| Crystal | Case | Theory | Remark | Result |
|---|---|---|---|---|
| AlH(iPr-amd) adsorbed on Co(0001) | iPr-amd: N,N'-diisopropylacetamidinate | rev-vdW-DF2 | some starts fell apart, so it may be short-lived | nearest surface Co distance from adsorbate Al 2.35 Å; nearest surface Co distance from adsorbate C 2.00 Å; nearest surface Co distance from adsorbate N 2.02 Å; maximum C–C bond distance in the adsorbate 1.54 Å; length of the longest C-N bond within the adsorbed species 1.52 Å; Al–N bond length in the adsorbate 1.93 Å |
| AlF3 adsorbed on CoAl(110) exposing both Al and Co atoms | - | rev-vdW-DF2 | - | nearest surface Co distance from adsorbate Al 2.35 Å; minimum Al-Al bond length between adsorbate and surface 2.81 Å; nearest surface Al distance from adsorbate F 1.93 Å; length of the longest Al-F bond within the adsorbed species 1.81 Å |